- Cd1 Na1 Sb1 (F-43m): r²SCAN+rVV10 formation energy -0.36 eV/atom
- Cu1 Nd1 Se2 (P2₁/c): GGA-PBE formation energy -1.24 eV/atom
- Hf1 O5 W1 (Cmcm): GGA-PBE formation energy -2.73 eV/atom
- Mn3Pd2F10 (Pbcn): r²SCAN+U formation energy -2.34 eV/atom
- Pt1 S4 Sn1 Tl2 (I4/mcm): r²SCAN+rVV10 formation energy -0.48 eV/atom
- Cl1 Cr1 (C2/m): r²SCAN+rVV10 formation energy -0.84 eV/atom
- Br5 K2 Pd1 (P4/mmm): r²SCAN+rVV10 formation energy -1.18 eV/atom
- Al4 Ba1 S7 (Cmm2): r²SCANh formation energy -1.54 eV/atom
- USiB (Imma), no spin: r²SCAN formation energy -0.27 eV/atom
- Ba2AlSbO6 (Fm-3m): GGA-PBE formation energy -2.41 eV/atom
- Hf1 Mn2 Si2 (Pbcm): r²SCAN formation energy -0.54 eV/atom
- Sr2FeRuO6 (P21/c): r²SCAN+U formation energy -2.29 eV/atom
- Ce1 F6 Mg1 (Fm-3m): GGA-PBE formation energy -3.64 eV/atom
- Ge1 Li1 Se3 Sr1 (P-31m): HSEsol formation energy -1.22 eV/atom
- RhBC2N2 (P-4m2): r²SCAN formation energy 0.01 eV/atom
- Mg(ClO₄)₂·6H₂O (Pmn2₁): r²SCAN+D3 formation energy -0.91 eV/atom [observed: formation enthalpy -583.2 kcal/mol for Mg(ClO4)2(H2O)6]
- Ba1 Cu2 Se2 (I4/mcm): r²SCAN+rVV10 formation energy -0.94 eV/atom
- Ag1 Pa1 Se3 (Cmc2₁): r²SCAN+D4 formation energy -1.10 eV/atom
- K15 Pb2 (I4/mmm): r²SCAN formation energy -0.06 eV/atom
- B3 Ga1 S8 Zn2 (P-4): r²SCAN formation energy -0.65 eV/atom
- SrLaFe2O6 (C2/m): r²SCAN+U formation energy -2.54 eV/atom
- As1 Gd1 Pd1 (R3m): r²SCAN formation energy -1.23 eV/atom
- As2 K1 Ni5 Si1 (P4/mmm): r²SCAN formation energy -0.47 eV/atom
- Li2CaH4 (Cmcm): r²SCAN formation energy -0.49 eV/atom
- Fe1 Os1 Sc4 Tl2 (P4/mmm), nonmagnetic calculation: r²SCAN formation energy -0.31 eV/atom
- N2 Ru1 Sr2 (I4/mmm): r²SCAN formation energy -0.61 eV/atom
- Cl4 Hf3 S2 Te2 (P2): HSEsol formation energy -1.62 eV/atom
- Ag2RuTaO6 (P21/c): r²SCAN formation energy -1.48 eV/atom
- perovskite KZnF₃: r²SCAN formation energy -2.84 eV/atom
- Fe1 Si3 U4 (Pm): r²SCAN formation energy -0.22 eV/atom
- Cl8 Fe1 P1 (F-43m): GGA-PBE formation energy -0.74 eV/atom
- Hf1 Ir2 Sb1 Sn2 (P3m1): r²SCAN formation energy -0.65 eV/atom